Simulation summary

monoclinic C6H19N4O7P in P21, #4; r²SCAN+rVV10; electron DOS mass mde: 8.1 m₀; effective density of states in the conduction band at 300 K: 5.7e+20 cm^-3; gap to the next-higher conduction band: 0.00 eV; effective mass (holes): 25 m₀; mh* (DOS): 14 m₀; valence band effective density of states Nv at 300 K: 1.3e+21 cm^-3
tetragonal TiNi9In2 in P4/mmm, #123; DFT-r2SCAN; mean atomic volume: 12.2 Å³ per atom
trigonal TlMgIO6 in P312, #149; DFT-r2SCAN; ΔEf: -1.07 eV atom⁻¹
tetragonal LaGa2Bi in P4/mmm, #123; r²SCAN+rVV10; Bader volume averaged over La sites: 22.5 Å3; Bader volume averaged over Ga sites: 22.8 Å3; Bader volume averaged over Bi sites: 31.1 Å3
triclinic C20H24CdCl2N8 in P-1, #2; r²SCAN+rVV10; Bader volume averaged over Cd sites: 15.5 Å3; Bader volume averaged over C sites: 10.2 Å3; Bader volume averaged over N sites: 15.4 Å3; Bader volume averaged over H sites: 5.3 Å3; Bader volume averaged over Cl sites: 31.3 Å3
orthorhombic Sr3AgFe2O8 in Pmm2, #25; DFT-HSE06; computed E_gap: 0.00 eV
monoclinic BaCuZn in C2/m, #12; DFT-r2SCAN; resistivity–mean free path product along the worst axis: 37.5 ×10⁻¹⁶ Ω m²
orthorhombic Ni14RuGa in Amm2, #38; DFT-r2SCAN; principal component of the electric field gradient at the ruthenium site: -2.05 ×10²¹ V/m²; electric field gradient asymmetry η at the ruthenium nucleus: 0.41; absolute value of the nuclear quadrupole coupling constant of ruthenium: 22.9 MHz; highest-frequency Ru NQR line: 6.65 MHz; principal component of the electric field gradient at the gallium site: -5.03 ×10²¹ V/m²; electric field gradient asymmetry η at the gallium nucleus: 0.08
tetragonal Rb3Mg2I2Br5 in I4/mmm, #139; r²SCAN+rVV10; ΔE_hull: 7 meV atom⁻¹; cohesive energy: 3.14 eV atom⁻¹; density: 3.97 g/cc; formation energy per atom including spin-orbit coupling: -1.760 eV atom⁻¹
Na2VOF4 in C2/c; DFT-HSE06; computed E_gap: 4.34 eV
orthorhombic Ca2Pd3Ge2 in Pmma, #51; DFT-r2SCAN; DOS at EF: 0.41 per eV per atom
MnFe3Al4 in P4/mmm; DFT-r2SCAN; m(Mn): 2.98 Bohr magnetons